DFT results

orthorhombic CdSnBrCl$_{3}$ (Cmcm, No. 63) by r²SCAN+rVV10 => formation enthalpy -1.14 eV atom⁻¹